First-principles data

According to PBEsol, Sr2SbAsO6 (space group C2/m) (remark: doubtful) has a hole conductivity effective mass (directional harmonic mean) of 0.839 m_e.
According to r²SCAN+D3(BJ), HgGaTeI (space group P3m1) has a hole conductivity effective mass (directional harmonic mean) of 0.351 m_e.
At the r2SCAN level, Na2ZrTeO6 (space group R-3) shows a hole conductivity effective mass (directional harmonic mean) of 3.057 m_e.
According to r2SCAN, Bi2Si2O7 (space group C2/m) has a hole conductivity effective mass (directional harmonic mean) of 0.930 m_e.
At the r²SCAN+rVV10 level, a sheet of Hf2PtS3Se3 (space group Cm) (2 layers) shows a hole conductivity effective mass (directional harmonic mean) of 0.284 m_e.
At the HSE06 level, ordered Ba0.75Ca0.25Te0.5Se0.5 (space group Cmmm) shows a hole conductivity effective mass (directional harmonic mean) of 0.401 m_e and an E_mix (ref. Ba3CaSe4 and Ba3CaTe4, both Cmmm) of 51.31 meV/atom.
According to mTASK, an atomically thin sheet of TiP2O6F2 (space group P-3m1) (layer count 1) has a hole conductivity effective mass (directional harmonic mean) of 1.293 m_e.
At the r2SCAN level, KMgAgSe2 (space group P2/c) shows a hole conductivity effective mass (directional harmonic mean) of 0.607 m_e.
According to WC, Lu2NbVO8 (space group I-4m2) has a hole conductivity effective mass (directional harmonic mean) of 5.451 m_e.
At the PBEsol level, La3Au3AsP2H3 (space group R3) (remark: doubtful: the gap is so narrow that the bands may be inverted) shows a hole conductivity effective mass (directional harmonic mean) of 0.097 m_e.
According to r2SCAN, Na3Sr3AsPSb (space group P-6) has a hole conductivity effective mass (directional harmonic mean) of 0.405 m_e and an E_mix (ref. Na3Sr3P2Sb and Na3Sr3As2Sb, both P-62m) of 0.715 meV/atom.
At the PBEsol level, Y2PbTe4 (space group C2/m) shows a hole conductivity effective mass (directional harmonic mean) of 0.475 m_e, a Voigt–Reuss–Hill shear modulus of 16.28 GPa, a Hill Young's modulus EH of 41.91 GPa, a Voigt-Reuss-Hill Poisson ratio ν_VRH of 0.287 and a longitudinal sound speed in the polycrystalline material of 3.001 km s⁻¹.
According to LDA, Tl2MnBr2Cl4 (space group I4/mmm) has a hole conductivity effective mass (directional harmonic mean) of 0.606 m_e, a maximum local spin moment of 2.661 μB, a magnetocrystalline anisotropy per atom (positive favours an easy axis over an easy plane) of -0.084 meV/atom, a magnetocrystalline anisotropy constant K (K > 0 for an easy axis) of -0.569 MJ/m³, an element-resolved orbital moment for the most magnetic element of -0.001 μB and an E_mix (ref. Tl2MnBr6 and Tl2MnCl6, both Fm-3m) of 0.558 meV/atom.
According to PBEsol, Na3HClF (space group C2/m) (remark: doubtful) has a hole conductivity effective mass (directional harmonic mean) of 2.228 m_e.
According to HLE17, a sheet of ZrSnS4 (space group Pmn21) (1 layer) has a hole conductivity effective mass (directional harmonic mean) of 0.421 m_e.
According to r2SCAN, CaMg3C6 (space group Pm) has a hole conductivity effective mass (directional harmonic mean) of 1.425 m_e, a Voigt–Reuss–Hill shear modulus of 33.00 GPa, a Hill Young's modulus EH of 87.76 GPa, an E_mix (ref. Mg2C3 and Ca2C3, both Pnnm) of 23.9 meV/atom, a Voigt-Reuss-Hill Poisson ratio ν_VRH of 0.330 and a longitudinal sound speed in the polycrystalline material of 7.588 km s⁻¹.